At the r²SCAN level, orthorhombic Ce3 O8 Pu1 in #65 shows a net magnetic moment μ of 0.33 μB/atom.
At the r²SCAN level, perovskite ScRhO₃ shows a net magnetic moment μ of 0.00 μB/atom.
According to r²SCAN, YNi2Si2 in I4/mmm has a net magnetic moment μ of 0.00 μB/atom.
According to r²SCAN, rhombohedral Ag5 Pd3 in #166 has a net magnetic moment μ of 0.00 μB/atom.
At the r²SCAN level, hexagonal Bi1 C1 Lu2 in #194 shows a net magnetic moment μ of 0.00 μB/atom.
At the r²SCAN level, tetragonal Ge2 Pt5 in #123 shows a net magnetic moment μ of 0.00 μB/atom.
According to r²SCAN, tetragonal Ni1 Zn1 Zr4 in #97 has a net magnetic moment μ of 0.00 μB/atom.
At the r2SCANh level, trigonal ordered Ge₀.₅Si₀.₅O₂ in #152 shows a net magnetic moment μ of 0.00 μB/atom.
According to r²SCAN, rhombohedral Gd2 Ni7 in #166 has a net magnetic moment μ of 1.39 μB/atom. In experiments on Gd2 Ni7 (phase not stated), the saturation moment per atom is 1.406 μB.
According to r2SCAN+U+rVV10, trirutile NiTa₂O₆ has a net magnetic moment μ of 0.00 μB/atom.
According to optB86b-vdW, cubic Ca4 Se3 in #221 has a net magnetic moment μ of 0.00 μB/atom.
At the r²SCAN level, orthorhombic As2 Ni1 in #61 shows a net magnetic moment μ of 0.00 μB/atom.
At the r²SCAN level, alpha-AlF3 in R-3c shows a net magnetic moment μ of 0.00 μB/atom.
At the HSE06 level, orthorhombic Ca1 Cd7 O8 in #42 shows a net magnetic moment μ of 0.00 μB/atom.
At the r²SCAN level, Fe5Al4Si in P4/mmm (remark: the magnetic order is undecided) shows a net magnetic moment μ of 0.27 μB/atom.
At the r²SCAN level, tetragonal Ge2 Nb1 Ti2 in #127 shows a net magnetic moment μ of 0.00 μB/atom.
At the r²SCAN level, triclinic Hf1 N32 Sr32 V7 in #1 (remark: the magnetic order is undecided) shows a net magnetic moment μ of 0.01 μB/atom.
According to r²SCAN, cubic As1 Cu7 S6 in #198 has a net magnetic moment μ of 0.00 μB/atom.
At the r²SCAN level, monoclinic Li24 Mo1 Nb7 O32 in #8 (remark: the magnetic order is undecided) shows a net magnetic moment μ of 0.02 μB/atom.
At the r2SCAN+rVV10 level, Pb2TiO4 in Pnma shows a net magnetic moment μ of 0.00 μB/atom.
According to rev-vdW-DF2, face-centered cubic Ne has a net magnetic moment μ of 0.00 μB/atom.
At the r²SCAN level, orthorhombic In1 P1 Sr1 in #62 shows a net magnetic moment μ of 0.00 μB/atom.
According to r²SCAN, Bi5Ir2O12 in C2/m has a net magnetic moment μ of 0.00 μB/atom.
At the HSE06 level, monoclinic As3 Cu1 Ge1 Si1 in #8 shows a net magnetic moment μ of 0.00 μB/atom.
According to PBEsol, tetragonal Li1 Rh2 Si2 in #127 has a net magnetic moment μ of 0.00 μB/atom.
At the r²SCAN level, triclinic Cu13 Ga2 in #2 shows a net magnetic moment μ of 0.00 μB/atom.
At the HSE06 level, tetragonal Sn1 Tb2 Te1 in #141 (remark: 4f moments left out) shows a net magnetic moment μ of 0.00 μB/atom.
At the r²SCAN level, monoclinic C3 Mo2 Sc2 in #12 shows a net magnetic moment μ of 0.00 μB/atom.
At the r²SCAN level, tetragonal Al1 Rh1 Sc1 in #107 shows a net magnetic moment μ of 0.00 μB/atom.
At the r2SCAN+rVV10 level, rhombohedral In1 Na1 Se2 in #166 shows a net magnetic moment μ of 0.00 μB/atom.
According to HSE06+D3, monoclinic Bi2 O2 Sr2 Te3 in #12 has a net magnetic moment μ of 0.00 μB/atom.
According to r²SCAN, tetragonal Nb1 Pd4 Pt4 in #139 has a net magnetic moment μ of 0.00 μB/atom.